First-principles data

Within r2SCAN, a neutral Te vacancy (site 7 of 7) in ScGeSb3Te7 [P3m1] (36-atom cell, from the pure elements) (remark: doubtful: it includes the strain energy of another functional's geometry) is found to have a defect formation enthalpy ΔHf of 1.49 eV.
Within HSE06, a neutral Ge vacancy (site 2 of 4) in CaGe2 [P-3m1] (36-atom cell, Ge-rich) (remark: doubtful: it includes the strain energy of another functional's geometry) is found to have a defect formation enthalpy ΔHf of 2.36 eV.